Simulation summary

When Pd diffusion along the Σ7 (21-30)[0001] symmetric tilt grain boundary in hcp Ru is calculated with RPBE (remark: the same calculation in r2SCAN missed its lab check; may depend on the cell's width), the activation energy in the easiest direction minus the bulk value is -1.67 eV and the Q_gb,min − Q_bulk + E_seg is -2.46 eV.

When boundary diffusion of Ru along the Σ5 (001) TGB in face-centered cubic Rh is calculated with RPBE (remark: the same calculation in r2SCAN missed its lab check; may depend on the cell's width; not relaxed in its magnetic state), the activation energy in the easiest direction minus the bulk value is -1.86 eV and the Q_gb,min − Q_bulk + E_seg is -1.92 eV.